Simulation summary

Task: estimate the r²SCAN result for Na4HgTlSb (#160).
Answer: density 5.26 g/cm³, energy above competing phases 60 meV/atom, cohesive energy 1.70 eV/atom and states at Fermi level 0.28 per eV per atom

Task: estimate the r²SCAN result for CsGaSe2 (C2/c).
Answer: highest vibration at Γ, without the longitudinal shift 288 cm⁻¹, strongest Raman line between 120 and 400 cm⁻¹ 204 cm⁻¹, scattering efficiency of the strongest Raman line between 120 and 400 cm⁻¹ 618.0 10⁻⁹ per cm and steradian, scattering efficiency of all the Raman lines between 120 and 400 cm⁻¹, longitudinal ones aside 812.6 10⁻⁹ per cm and steradian and share of the strongest Raman line between 120 and 400 cm⁻¹ in the spectrum's area 45 %

Q: What does r²SCAN give for Y5Pt2 (#15)?
A: The theoretical band gap is 0.00 eV.

Q: What does HSE give for TlPdPS4 (P42/mcm)?
A: The theoretical band gap is 2.37 eV.

Q: What does r²SCAN give for Ag3Sn (#221)?
A: The net moment is 0.00 μB/atom.

Task: estimate the GGA-PBEsol result for Li2LaSb (#225).
Answer: logarithmic mean energy of the phonons that couple 11.8 meV, London penetration depth without defects 45 nm, coherence length without defects 1327 nm and product of λ and the phonons' mean square energy 187 meV²

Task: estimate the r2SCAN+rVV10, for the best-conducting or the mean polarisation result for KAc2SbTe5 (#25) (remark: above a zero of ε1 at 2.62 eV that is too damped to count).
Answer: energy of the lowest plasmon for the best-conducting or the mean polarisation 12.59 eV

Task: estimate the anisotropic Eliashberg theory in r2SCAN result for MoB3 (#166).
Answer: superconducting temperature by anisotropic Eliashberg theory in r2SCAN 1.2 K

Task: estimate the r²SCAN result for WTeO6 (#14).
Answer: energy of formation -1.60 eV/atom

Task: estimate the r2SCAN+rVV10 result for BiAs (#225).
Answer: volume 26.5 Å³/atom

Q: What does r2SCAN+rVV10 give for LiAcSb2Se (#139)?
A: The share of sunlight that a flat surface absorbs is 41 %, the plasmonic quality −ε1/ε2 at 1064 nm is 2.09, the reflectance at 1064 nm is 66 %, the transmittance of daylight through a film 10 nm thick is 66 % and the contrast of the reflectance between polarisations at 1064 nm is 69 points.

Task: estimate the r²SCAN result for Ra2ZrSe4 (#62).
Answer: electronic permittivity 5.34